DFT results

With r2SCAN+rVV10, we obtain for TlIn3S5 (space group C2/m) a ΔH_f of -0.76 eV/atom.